When In₃Al₃P₄As₂ (P3m1) is calculated with PET-OMat-S (machine-learned potential), the mean atomic volume is 24.4 Å3/atom.

When SrRuTeO₆ (P312) (-1.5% (0001) biaxial strain) is calculated with HSE06 hybrid DFT, the mean atomic volume is 13.9 Å3/atom.